Computed values

rev-vdW-DF2 run on monoclinic NbW₂S₄Te₂ (space group Cm, no. 8), 2D sheet, 2 layers thick finished: mean density of states in a window of roughly ±0.2 eV centred on E_F = 0.386 states/eV per atom
PBEsol run on tetragonal Zr₄CoGa (space group P4/mcc, no. 124), (101) facet, t_film = 6.2 Å finished: mean density of states in a window of roughly ±0.2 eV centred on E_F = 1.231 states/eV per atom
r2SCAN+SOC run on tetragonal Mg₂Sc₂Ir₄B (space group I4/mmm, no. 139) finished: mean density of states in a window of roughly ±0.2 eV centred on E_F = 0.241 states/eV per atom
PBEsol run on rhombohedral Rh₂Co₃ (space group R3̄m, no. 166), (101̄1) facet, t_film = 6.7 Å finished: mean density of states in a window of roughly ±0.2 eV centred on E_F = 1.524 states/eV per atom, DOS spin polarization near E_F = -30.80 %, largest local spin magnetic moment μ_spin = 1.913 μ_B
PBEsol run on tetragonal ScTi₂PtN (space group I4/mcm, no. 140) finished: mean density of states in a window of roughly ±0.2 eV centred on E_F = 0.453 states/eV per atom, G_VRH = 96.29 GPa, Young's modulus (Voigt–Reuss–Hill average) = 247.2 GPa, elastic modulus C11 = 326.1 GPa, elastic modulus C12 = 117.0 GPa, elastic modulus C13 = 130.1 GPa
PBEsol run on BaRh2Zn (space group R-3m), (11-20) surface, 8.8 Å film finished: mean density of states in a window of roughly ±0.2 eV centred on E_F = 1.018 states/eV per atom
r2SCAN run on TiCoSn (space group P63/mmc), (10-10) surface, 11.4 Å film finished: mean density of states in a window of roughly ±0.2 eV centred on E_F = 1.048 states/eV per atom
mBEEF run on tetragonal NbRu₃Ge₂ (space group P4/mmm, no. 123), (101) facet, t_film = 8.6 Å finished: mean density of states in a window of roughly ±0.2 eV centred on E_F = 0.542 states/eV per atom
HSE03 run on IrCoCuAl, (110)-oriented film, roughly 8 Å in thickness, outermost Al sites occupied by Ni finished: mean density of states in a window of roughly ±0.2 eV centred on E_F = 0.339 states/eV per atom, DOS spin polarization near E_F = -18.15 %, largest local spin magnetic moment μ_spin = 2.211 μ_B
PBEsol run on Co8Cu (space group I4/mmm), (001) surface, 5.2 Å film finished: mean density of states in a window of roughly ±0.2 eV centred on E_F = 1.325 states/eV per atom, largest local spin magnetic moment μ_spin = 1.876 μ_B
r2SCAN run on monoclinic Ca₃PdCu (space group P2₁/m, no. 11), (010) facet, t_film = 4.2 Å finished: mean density of states in a window of roughly ±0.2 eV centred on E_F = 0.627 states/eV per atom
PBEsol run on trigonal Mg₆PtAg₂ (space group P3̄m1, no. 164), (101̄1) facet, t_film = 14.7 Å finished: mean density of states in a window of roughly ±0.2 eV centred on E_F = 0.402 states/eV per atom